Task: estimate the r²SCAN result for Mg2HgZnS4 in P4mm (remark: doubtful: it relaxed to a cell whose proportions differ from the given one's by over 8%).
Answer: atomic volume 19.3 Å³ per atom